DFT results

| Crystal | Theory | Remark | Result |
|---|---|---|---|
| Mo(110) on ZrO2(001) (baddeleyite structure) | r2SCAN+rVV10 | this method failed a lab check: a work of adhesion's change between two substrates | reversible work per unit area to separate the interface into two free surfaces 2.24 J/m^2; work of adhesion (capped at twice the metal surface energy) 2.24 J/m^2; wetting angle 110 degrees |
| I4/mmm In(110) on P21/m Ta2Se3(10-1), fit 2 | r2SCAN+rVV10 | - | work per unit area to separate the interface into two free surfaces 0.574 J/m^2; minimum interfacial distance 3.08 angstrom; contact potential difference (CPD) -0.583 eV |
| film of tetragonal W2B(101) on hexagonal Cr2AlC(0001) | r2SCAN+rVV10 | - | work per unit area to separate the interface into two free surfaces 5.46 J/m^2; minimum interfacial distance 2.15 angstrom; contact potential difference (CPD) -0.290 eV |
| film of orthorhombic Sb2S3(100) on tetragonal BaO2(001) | r2SCAN+rVV10 | - | work per unit area to separate the interface into two free surfaces 0.321 J/m^2; minimum interfacial distance 2.83 angstrom; interface dipole 0.452 eV |
| film of orthorhombic ZrGe2(001) on rhombohedral NiS(11-20) | r2SCAN+rVV10 | - | work per unit area to separate the interface into two free surfaces 1.71 J/m^2; minimum interfacial distance 2.33 angstrom; contact potential difference (CPD) -1.44 eV |
| film of cubic Sc2O3(100) on triclinic Ca2V2O7(100) | r2SCAN+rVV10 | - | work per unit area to separate the interface into two free surfaces 1.44 J/m^2; minimum interfacial distance 1.82 angstrom; interface dipole -0.622 eV |
| P-6m2 ZrTe(10-11) on C2/c ZnSiO3(010) | r2SCAN+rVV10 | this method failed a lab check: work of separation | work per unit area to separate the interface into two free surfaces 1.69 J/m^2 |
| film of hexagonal BaAgP(0001) on cubic Si(100), lattice match 3 | r2SCAN+rVV10 | - | work per unit area to separate the interface into two free surfaces 1.31 J/m^2; minimum interfacial distance 2.30 angstrom; interface dipole -3.11 eV |